First-principles data

* rutile GeO2 (P42/mnm), F on O's site next to a vacancy of O, charge 0, spin 1/2, about C2v symmetry, nucleus: Ge with 4 O at 1.87 to 1.99 Å, with the most spin, mean of 2 alike: PBEsol on HSE06 geometries (remark: the isotropic part lacks core polarization) ⁷³Ge Fermi contact hyperfine interaction -725 MHz, ⁷³Ge dipolar hyperfine constant T (A∥ = a_iso + 2T) -3.54 MHz
* diamond-cubic Ge (Fd3̄m), substitutional Ga atom next to a substitutional N atom, at the measured lattice, charge -1, spin 1/2, about C3v symmetry, nucleus: Ge with 4 Ge at 2.45 to 2.48 Å, 4.21 Å from the atom with the most spin, mean of 6 alike: PBEsol on HSE06 geometries (remark: the cell is far too small for this state; sensitive to the k-mesh; rough, as it's sensitive to the k-mesh; the isotropic part lacks core polarization) ⁷³Ge Fermi contact hyperfine interaction -17.6 MHz, ⁷³Ge dipolar hyperfine constant T (A∥ = a_iso + 2T) -0.44 MHz
* zinc-blende Si₀.₅Ge₀.₅ (F4̄3m), Zn substitutional on Si, an ordered alloy, charge 0, spin 1, about C3v symmetry, nucleus: Ge with 4 Si at 2.40 to 2.41 Å, 3.91 Å from the atom with the most spin, mean of 6 alike: PBEsol on HSE06 geometries (remark: probably depends on the cell's size; the isotropic part lacks core polarization) ⁷³Ge Fermi contact hyperfine interaction -1.00 MHz, ⁷³Ge dipolar hyperfine constant T (A∥ = a_iso + 2T) -0.68 MHz
* zinc-blende InP (F-43m), Ge on P's site, charge 0, spin 1/2, about C1 symmetry, nucleus: Ge with 4 In at 2.57 to 2.70 Å, part of the defect and with the most spin: DD-PBE0 on HSE06 geometries (remark: sensitive to the k-mesh; the isotropic part lacks core polarization) ⁷³Ge Fermi contact hyperfine interaction 6.71 MHz, ⁷³Ge dipolar hyperfine constant T (A∥ = a_iso + 2T) -14.0 MHz
* hexagonal La₂O₃ (P3̄m1), Ge substitutional on La next to a Si substitutional on La, charge -1, spin 1/2, about C1 symmetry, nucleus: Ge with 2 O at 1.91 to 1.95 Å, part of the defect and with the most spin: PBEsol on HSE06 geometries (remark: this charge is never the stable one; the isotropic part lacks core polarization) ⁷³Ge Fermi contact hyperfine interaction 21.3 MHz, ⁷³Ge dipolar hyperfine constant T (A∥ = a_iso + 2T) -23.6 MHz
* α-Al2O3 (R-3c), Ge on Al's site next to interstitial O, charge 0, spin 1/2, about C1 symmetry, nucleus: Ge with 6 O at 1.83 to 2.03 Å, part of the defect, 2.77 Å from the atom with the most spin: r²SCAN on HSE06 geometries (remark: this charge is never the stable one; the isotropic part lacks core polarization) ⁷³Ge Fermi contact hyperfine interaction 9.30 MHz, ⁷³Ge dipolar hyperfine constant T (A∥ = a_iso + 2T) 0.24 MHz
* cubic O₃Y₂ (Ia3̄), Ca substitutional on Y next to a Ge substitutional on Y, charge +1, spin 1/2, on the Y site with 6 O at a mean 2.28 Å and the Y site with 6 O at a mean 2.28 Å, about C1 symmetry, nucleus: Ge with 4 O at 1.79 to 1.82 Å, part of the defect, 2.93 Å from the atom with the most spin: DD-PBE0 on HSE06 geometries (remark: the isotropic part lacks core polarization) ⁷³Ge Fermi contact hyperfine interaction 0.95 MHz, ⁷³Ge dipolar hyperfine constant T (A∥ = a_iso + 2T) 0.04 MHz
* wurtzite AlN, Ge substitutional on Al next to a S substitutional on N, charge +1, spin 1/2, about Cs symmetry, nucleus: Ge with 3 N at 1.90 to 1.91 Å and 1 S at 2.34 Å, part of the defect and with the most spin: DD-PBE0 on HSE06 geometries (remark: this charge is never the stable one; the isotropic part lacks core polarization) ⁷³Ge Fermi contact hyperfine interaction -309 MHz, ⁷³Ge dipolar hyperfine constant T (A∥ = a_iso + 2T) -17.4 MHz
* m-O₂Zr, Ge substitutional on Zr next to a Hf substitutional on Zr, charge +1, spin 1/2, about C1 symmetry, nucleus: Ge with 6 O at 1.85 to 2.15 Å, part of the defect, 2.88 Å from the atom with the most spin: r²SCAN on HSE06 geometries (remark: the isotropic part lacks core polarization) ⁷³Ge Fermi contact hyperfine interaction -0.09 MHz, ⁷³Ge dipolar hyperfine constant T (A∥ = a_iso + 2T) -0.10 MHz